Simulation summary

We ran harmonic transition-state theory on r2SCAN+rVV10//rev-vdW-DF2 on *CH3NC(CH3)O → *CH3C(O)NCH2 + *H over Ru(0001) (remark: the same calculation in rev-vdW-DF2 missed its lab check on barriers) and found that its log10 of the forward rate constant in s⁻¹ at 200 °C is 8.4, its log10 of the forward rate constant in s⁻¹ at 300 °C is 9.2, its log10 of the forward rate constant in s⁻¹ at 400 °C is 9.7 and its log10 of the backward rate constant in site⁻¹ s⁻¹ at 300 °C and unit coverages is 5.5.

When *MoOI2 → *MoI2 + *O over Mo(321) is calculated with harmonic transition-state theory on optB88-vdW//rev-vdW-DF2 (remark: the same calculation in rev-vdW-DF2 missed its lab check on barriers; a bond is so stretched that an adsorbate may be little more than its pieces; the barrier may be far too high, as the path may not begin at the reactant's lowest pose), the log10 of the forward rate constant in s⁻¹ at 200 °C is 7.2, the log10 of the forward rate constant in s⁻¹ at 300 °C is 8.1 and the log10 of the forward rate constant in s⁻¹ at 400 °C is 8.8.